Simulation summary

According to DFT-r2SCAN, a neutral O monovacancy (next to 3 Al) in indium aluminum oxide (In3AlO6) in P-6m2, No. 187 (30-atom cell) has a calculated largest gap near E_F of 1.555 eV and a calculated HOMO-LUMO gap of 0.000 eV.

According to DFT-r2SCAN, a (0001)-oriented surface of Sr-Hg compound SrHg3 in P63/mmc, No. 194 (5.1 Å film) has a work function Φ of 3.35 eV.